DFT results

When CaInN (P6_3mc, hexagonal) is calculated with DFT-r2SCAN, the bulk elastic modulus is 71 GPa.
When AgNb3O8 (C2/c, monoclinic) is calculated with DFT-r2SCAN, the elastic shear modulus is 45 GPa and the Young's modulus (Y) is 121 GPa.